Computed values

At the r²SCAN level, a N substitutional on O (NO) (site 2 of 4) in monoclinic Ba2CoSi2O7 (1 in 28) shows a M_tot per cell of 13 μB and a maximum local spin moment of 2.737 μB.

At the GGA-PBEsol level, a N substitutional on O (NO) (3-fold site) in weberite-type Na2Te2O7 (1 in 28) shows a M_tot per cell of 1 μB and a maximum local spin moment of 0.582 μB.

According to BLYP, a Bi substitutional on Te (BiTe) (site 1 of 2) in CsLaTe2 in R3m, #160 (1 in 14) has a M_tot per cell of 1 μB and a maximum local spin moment of 0.396 μB.

According to Hartree-Fock, a Bi substitutional on Cu (BiCu) in 3R-ScCuO2 (1 in 7) has a M_tot per cell of 2 μB.

At the GGA-PBEsol level, a neutral P monovacancy (VP) (site 1 of 2) in ordered Rb0.5Na0.5MgP in P4mm, #99 (24-atom cell) (remark: doubtful: the moment doesn't fit the electron count, so bands are partly filled on this k-mesh) shows a M_tot per cell of 0.653 μB and a maximum local spin moment of 0.024 μB.

According to r²SCAN, P substituting for O in tetragonal zircon BiVO4 in I41/amd (1 in 24) has a M_tot per cell of 1 μB and a maximum local spin moment of 0.432 μB.

According to rSCAN, a Ge substitutional on N (GeN) in Hf2N2Se in P6_3/mmc, #194 (1 in 16) has a M_tot per cell of 1 μB and a maximum local spin moment of 0.211 μB.

At the r2SCAN+D3(BJ) level, a Mo substitutional on Nb (MoNb) in Ca2LaNbO6 in Pc, #7 (1 in 4) shows a M_tot per cell of 1 μB and a maximum local spin moment of 0.573 μB.

According to r²SCAN, a Ca substitutional on Mo (CaMo) in wolframite-type nickel molybdate in P2/c, #13 (1 in 4) (remark: not the ground state) has a M_tot per cell of 4 μB and a maximum local spin moment of 0.995 μB.

At the TM level, a Co substitutional on Cu (CoCu) (site 2 of 2) in Cu2ZnGeTe4 in I-4, #82 (1 in 10) (remark: doubtful: the moment doesn't fit the electron count, so bands are partly filled on this k-mesh) shows a M_tot per cell of 2.318 μB and a maximum local spin moment of 1.950 μB.

At the r2SCAN+D3(BJ)-ATM level, a N substitutional on S (NS) in Rb2TaSCl5 in I4mm, #107 (1 in 4) shows a M_tot per cell of 1 μB and a maximum local spin moment of 0.647 μB.

At the GGA-PBEsol level, the neutral F interstitial (F_i) in ordered Sn0.1875Ge0.75Si0.0625 in P3m1, #156 (48-atom cell) (remark: doubtful) shows a M_tot per cell of 0.173 μB and a maximum local spin moment of 0.014 μB.

At the r²SCAN level, a neutral Zn interstitial (Zn_i) in MgCdZnO3 in P6_3mc, #186 (48-atom cell) (remark: doubtful) shows a M_tot per cell of 0.203 μB and a maximum local spin moment of 0.010 μB.

At the mBEEF level, a Te substitutional on Cu (TeCu) (site 1 of 2) in enargite-type copper thiophosphate (1 in 12) shows a M_tot per cell of 0.999 μB and a maximum local spin moment of 0.344 μB.

At the rVV10 level, a Bi substitutional on Te (BiTe) (next to 3 Sc) in Sc2GeSb2Te7 in P-3m1, #164 (1 in 21) (remark: doubtful: the moment doesn't fit the electron count, so bands are partly filled on this k-mesh) shows a M_tot per cell of 0.756 μB and a maximum local spin moment of 0.118 μB.

According to SCAN+rVV10, a neutral Mg vacancy in Mg2InAl3O8 in C2/m (28-atom cell) has a M_tot per cell of 2 μB and a maximum local spin moment of 0.480 μB.